Within CCSD(T)//PBE0-D3(BJ), the gas-phase reaction Sb(NMe2)3 + HF → SbF(NMe2)2 + HNMe2 (remark: not checked against measurements; the reactants first form a complex; the barrier from the reactants' complex may be much higher) is found to have an activation enthalpy at 298 K (one step, from separated reactants) of -35.9 kJ/mol.

the bcc Mo(110) / 7.1 O atoms per nm² / bcc Mo(110) junction (listed from the bottom up, close-packed rows parallel) was studied in RPBE (remark: the same calculation in r2SCAN missed its lab check; an idealized interface; a lower structure may exist), where its work of separation (at the weakest cut) equals 2.42 J/m².

Within ωB97M-V/C-PCM//B3LYP-D4, HF + Si(OH)(GeH₃)(SiH₃)₂ → SiF(OH)(GeH₃)(SiH₃) + SiH₄ (in water) (1 M undissociated species in pure water, implicit solvent only) (remark: checked against only a few measurements) is found to have a Gibbs energy of reaction at 25 °C of -136.0 kJ/mol.

Within r²SCAN-D4/SMD//B3LYP-D4 with no outer waters, the displacement of 2 H₂O from [Cd(H₂O)₇]²⁺(aq) by CH₂N₅⁻(aq) to form [Cd(CH₂N₅)(H₂O)₅]⁺(aq) (ligand, in any protonation state: 5-aminotetrazolate) (remark: the same calculation in ωB97M-V/SMD missed its lab check; the method's mean absolute error on like measurements is 8.8 log units) is found to have a log10 of the binding constant at 25 °C of 5.1.

HfCl4 adsorbed on Si(100)-(2×1), with one Br on each dimer atom (coverage 0.85 per nm², intact) was studied in r²SCAN+rVV10, where its shortest nonbonded distance from adsorbate Hf to surface Br equals 3.80 Å and its largest change in Hf-Cl bond length on adsorption equals 0.011 Å.

The band of the in-plane vibration of H bonded to three Ru (2 modes per cell) at the reacting site before the step Br* + H* → HBr (earlier: HBr dissociates at a bond to H) on bare (0001)-oriented Ru (cell area 1.0 nm²) was studied in GGA-PBEsol (remark: such values missed their lab check in r2SCAN+rVV10), where its harmonic wavenumber (intensity-weighted mean) equals 821 cm-1.

Within r²SCAN ΔSCF, an In atom (with a share of the trapped electrons; neighbours O at 2.10, 2.18, 2.19 and 2.25 Å; nearest metal In at 2.83 Å; 3.87 Å from the defect) at interstitial H (charge -1; as a hydroxyl; nearest metals In at 2.6 Å, In at 2.7 Å, In at 2.8 Å, In at 2.8 Å and In at 3.1 Å) in In₂O₃ in the amorphous phase (remark: not checked against measurements; a learned potential made the glass; it may ionize in a larger cell; metals trap two of the electrons, and in HSE06 such forms are almost never as stable as charge +1; includes a lasting rearrangement of the glass; without the cell's charged background, about 0.2 eV higher per unit of positive charge) is found to have a core-level In 3d binding-energy shift (relative to its element's mean in the defect-free film) of -0.30 eV.

a pair of neutral Ga and Lu atoms in vacuum (different orbitals for different spins, lowest state found) was studied in scalar-relativistic CCSD(T) (remark: unlike r2SCAN's), where its net number of unpaired spins (1.5 Å apart) equals 0.00.

Within transition-state theory with Eckart tunneling on PBE0-D3(BJ)//ωB97X-D3(BJ), the protolytic elimination of HF from IrF₆ + CH₃OH to form Ir(CH₃O)F₅ in the gas phase (remark: the same calculation in ωB97M-V missed its lab check on rates; strong spin-orbit coupling is left out) is found to have a log10 of the rate constant in cm³ molecule⁻¹ s⁻¹ (100 °C, high-pressure limit) of -26.9, a log10 of the rate constant in cm³ molecule⁻¹ s⁻¹ (200 °C, high-pressure limit) of -23.7, a log10 of the rate constant in cm³ molecule⁻¹ s⁻¹ (300 °C, high-pressure limit) of -21.6 and a log10 of the rate constant in cm³ molecule⁻¹ s⁻¹ (400 °C, high-pressure limit) of -20.1.

Within DD-PBE0 on HSE06 geometries, a hafnium monovacancy (V_Hf) in hafnon (hafnium orthosilicate) (spin-1/2 center with charge +1 and roughly C1 symmetry) (remark: the state is in doubt) is found to have a net spin on all the Hf atoms of -0.01 electrons, a net spin on all the O atoms of 1.01 electrons and a net spin on all the Si atoms of -0.01 electrons.

Within HSE06-D3(BJ)//r²SCAN+rVV10 with a CCSD(T) cluster correction, the etch step (*O)3SiF + H2O(g) + H2O(g) → (*O)2SiF(OH) + *OH + H2O(g) (H2O breaking the Si-O back bond, with a second H2O as the proton's relay) on OH-functionalized amorphous SiO₂ at 4.1 OH/nm² (Si site with initial bond lengths Si-F 1.58 Å and Si-O 1.60, 1.61, 1.63 Å, breaking the 1.61 Å bond, 1.45 nm² cell) (remark: not checked against measurements; one patch of a glass that a learned potential made; one site of one small amorphous model; the reference surface relaxed to a lower form; the surface is metastable, as it has a lower form) is found to have a co-adsorption energy of both molecules before reaction (negative if bound) of -1.11 eV.

Within PBEsol on HSE06 geometries, silicon incorporated on the hafnium sublattice (Si_Hf) in monoclinic hafnium dioxide (charge +1, spin 1/2, about C1 symmetry, nucleus: Hf with 7 O at 2.02 to 2.39 Å, 2.07 Å from the atom with the most spin) (remark: the isotropic part lacks core polarization) is found to have an isotropic ¹⁷⁷Hf hyperfine coupling a of -15.6 MHz and an axial ¹⁷⁷Hf hyperfine coupling b (A∥ = a + 2b) of -0.63 MHz.